Calculated properties

- surface reaction HfCl2(a) → HfCl(a) + Cl(a) on the Si termination of HfSi(210) (unit cell axes b < c < a): RPBE//rev-vdW-DF2 (remark: this method puts whole depositions too far uphill) reaction energy E_rxn, non-interacting separate adsorbates 0.99 eV
- C–In pair (neutral atoms, isolated), lowest state found, referenced to the free atoms: scalar-relativistic PBE0 (remark: not checked against measurements) interatomic potential energy U(r) at r = 0.15 Å 9676.9 eV, interatomic potential energy U(r) at r = 0.2 Å 5676.6 eV, interatomic potential energy U(r) at r = 0.25 Å 3553.2 eV, interatomic potential energy U(r) at r = 0.3 Å 2327.6 eV, interatomic potential energy U(r) at r = 0.35 Å 1596.2 eV, interatomic potential energy U(r) at r = 0.4 Å 1142.1 eV
- bond scission in PH2* yielding PH* + H* on hexagonal MoSi2(10-11) terminated by Si atoms: optB88-vdW//rev-vdW-DF2 (remark: not checked against measurements; the surface itself rearranges) reaction energy E_rxn, non-interacting separate adsorbates 0.08 eV
- gas-phase reaction e + PdOCl → PdO + Cl⁺ + 2e: r2SCAN-D4//ωB97X-D3(BJ) (remark: not checked against measurements) 0 K thermochemical limit for the reaction 16.54 eV
- an O vacancy with added N near the interface of amorphous Al2O3 on bixbyite In2O3(001), 1.9 Å into the amorphous Al2O3 from interface 1: HSE06 (remark: one site in one model; this method missed its lab check) Fermi-contact term A_iso for N-14, atom of highest spin density, q = +2 31.7 MHz
- Ni substituting for Ru at the Σ3 (112)[1-10] symmetric tilt grain boundary in CsCl-type RuAl, 4.59 solute atoms per nm²: r2SCAN + Landauer transport (remark: this method missed its lab check on pure metals' clean boundaries; the solute hardly binds there; the solute's site lies off the boundary plane; the solute changed the boundary's structure; may not be converged) impurity-induced excess boundary resistance (resistance × area) 0.494 fΩ m², specific resistance (resistance × area) 1.15 fΩ m², mean electron reflection probability 61.1 %, conductance per area from the Landauer formula 0.5317 ×10¹⁵ S/m²
- CH2NH* → CH2N* + H* on C49 TiSi2(021) (Si-terminated, a < c < b setting): harmonic transition-state theory on rev-vdW-DF2 (remark: this method missed its lab check on barriers) log10 of the site-normalized backward rate constant in s⁻¹ at unit coverages, 300 °C 3.3, log10 of the reaction probability per incident gas molecule at 300 °C 0.0
- wurtzite aluminium nitride in No. 186, N on the Al site (NAl), N↑ − N↓ equivalent to 1 μB at q = +1 and 0 μB at q = 0: r2SCAN (remark: the carrier changes its orbital on the way; one vibration describes it poorly; such barriers missed their lab check, and real ones can be far lower) hole capture barrier from Marcus theory (initial charge state 0) 0.07 eV
- gas-phase dissociative ionization e⁻ + BMe2(OAc) → BMe(OAc) + CH3⁺ + 2 e⁻: CCSD(T)//ωB97X-D3(BJ) (remark: not checked against measurements) 0 K thermochemical limit for the reaction 13.31 eV
- gas-phase ligand-exchange reaction RhF6 + AlH(CH3)2 → RhHF5 + Al(CH3)2F: ωB97X-D3(BJ) (remark: a species has a lower, rearranged form) Rh-H distance (new bond, first product) 1.55 angstrom, Mayer bond index for the Rh-H bond formed in the first product 0.82, q_Rh (Hirshfeld, product 1) 0.92 e
- a-Ga2O3, O atom (bonded to 3 Ga; to 4 Ga without the defect; 2.79 Å from the defect) at interstitial H (charge +1; as a hydroxyl; nearest metals Ga at 2.5 Å, Ga at 2.7 Å, Ga at 2.8 Å, Ga at 2.8 Å and Ga at 2.8 Å): HSE06 on r2SCAN geometries (remark: such values missed their lab check; a learned potential made the glass; the sign means little, as η is near 1) ¹⁷O quadrupole coupling constant (C_Q) 4.14 MHz
- the gas-phase reaction PbH4 → PbH3 + H: a collision-limit estimate on ωB97M-V//PBE0-D3(BJ) (remark: not checked against measurements) common logarithm of an upper bound on the high-pressure-limit rate constant in s⁻¹ at 200 °C -13.8, common logarithm of an upper bound on the high-pressure-limit rate constant in s⁻¹ at 300 °C -8.4, common logarithm of an upper bound on the high-pressure-limit rate constant in s⁻¹ at 400 °C -4.6
- the gas-phase reaction SiEt(NMe2)3 → SiH(NMe2)3 + C2H4: transition-state theory on CCSD(T)//PBE0-D3(BJ) (remark: not checked against measurements) log10 k_uni (s⁻¹) in the high-pressure limit at 200 °C -28.4, log10 k_uni (s⁻¹) in the high-pressure limit at 300 °C -21.3, log10 k_uni (s⁻¹) in the high-pressure limit at 400 °C -16.3
- the aqueous cleavage of the Si-O bond of Si(OH)2F-OSi(OH)3 (a cluster model of SiO2) by OH⁻, 1 further explicit water, etchant at 1 mol/L, associative path: PBE0-D3(BJ)/SMD//B3LYP-D4 (remark: this method missed its lab check; with so few waters the separated reactants lie too high, so the etchant seems too reactive) ΔG‡ at 25 °C (maximum rise in G from the reactants or any prior minimum) 45.9 kJ mol⁻¹, per-bond log10 TST rate (rate in s⁻¹) for 1 M etchant at T = 25 °C 4.8
- electron-impact dissociative attachment of SiH3(OCH2CF3) gas forming SiH2(OCH2CF3) and H⁻: B2GP-PLYP-D3(BJ)//ωB97X-D3(BJ) (remark: not checked against measurements) 0 K thermochemical limit for the reaction 3.34 eV
- SeSn3Zr5 in No. 193, crystal structure from r2SCAN: LAK Fermi velocity averaged over the Fermi surface 3.87 ×10⁵ m/s